Compound, System, Theory, Remark, Peak position of the electron-impact ionization cross section [eV]
gaseous SeCl(NEtMe), name: chloro(ethylmethylamido)selenium, binary-encounter-Bethe (BEB) theory on G0W0 levels//ωB97X-D3(BJ), not checked against measurements, 69
gaseous AlPhCl2, name: dichloro(phenyl)aluminium, binary-encounter-Bethe (BEB) theory on G0W0 levels//ωB97X-D3(BJ), not checked against measurements, 69
gaseous C3F3, name: trifluoropropargyl radical, binary-encounter-Bethe (BEB) theory on G0W0 levels//ωB97X-D3(BJ), not checked against measurements, 100
gaseous AsMe2(SiMe3), name: dimethyl(trimethylsilyl)arsine, binary-encounter-Bethe (BEB) theory on G0W0 levels//ωB97X-D3(BJ), not checked against measurements, 65